Task: estimate the HSE06@PBE result for a freestanding sheet of InSe (two layers, parallel, Se over Se).
Answer: ionization potential (IP) 6.13 eV